cubic intermetallic RhPdIn2 in Fm-3m by GGA-PBEsol -> volume 16.7 Å³/atom
tetragonal Zn2SeO in P-4m2 by GGA-PBEsol (remark: without LO-TO splitting) -> highest zone-center phonon 449 cm-1
rhombohedral Na2SrBe2F8 (sodium strontium beryllium fluoride) in R-3m by HSE -> volume 11.7 Å³/atom
tetragonal Ag2SrSnSe4 (silver strontium tin selenide) in I-42m by WC -> formation energy -0.67 eV/atom
orthorhombic Hf2TiGeO8 in Cmmm by DD-RSH-CAM -> calculated band gap 4.44 eV
orthorhombic ordered Ta0.75Nb0.25C in Fmm2, on the lattice of NbW3C4 by rMS-RPBEl -> density of states within about 0.2 eV of the Fermi level 0.718 states/eV per atom
orthorhombic TaMoN2 (tantalum molybdenum nitride) in Pmma by HSE -> elastic Debye temperature 619.8 K
monoclinic Ru2Ta2C3 (ruthenium tantalum carbide) in C2/m by MACE-MPA-0 (machine-learned potential) (remark: without LO-TO splitting) -> highest zone-center phonon 604 cm-1
CoPt2Ni8 in C2/m, +1% biaxial strain in the (010) plane by EAM (force field) -> volume 11.4 Å³/atom
triclinic HfZr2S5Te in P1, -1% biaxial strain in the (001) plane by HSE06+D3 -> lattice constant a 6.337 Å, lattice constant b 6.338 Å, lattice constant c 7.323 Å, density 4.880 g/cm³, mean distance to the nearest neighbour 2.568 Å, shortest distance from Hf to its first shell of neighbours 2.517 Å
monoclinic ordered Hf0.25Zr0.25Ti0.5Si2 in Pm, +0.8% biaxial strain in the (100) plane by optB88-vdW -> density of states within about 0.4 eV of the Fermi level 0.295 states/eV per atom
trigonal SrCu2GeSb2 in P-3m1, +1% biaxial strain in the (0001) plane by r²SCAN -> lattice constant a 4.570 Å, lattice constant c 7.584 Å, density 6.426 g/cm³, mean distance to the nearest neighbour 2.841 Å, shortest distance from Sr to its first shell of neighbours 3.347 Å, longest distance from Sr to its first shell of neighbours 3.792 Å